Computed values

Nb-Cu-Ag compound Nb8Cu3Ag (#107) | DFT-r2SCAN | DOS near E_F (about ±0.4 eV): 0.743 states/eV per atom | G_H: 34.56 GPa | E_Hill: 97.12 GPa | maximum phonon frequency at Γ (simulation cell): 246.9 1/cm | ΔE_mix vs. P4/nmm Nb2Cu and P4/nmm Nb2Ag: 14.88 meV/atom | Voigt-Reuss-Hill Poisson ratio ν_VRH: 0.405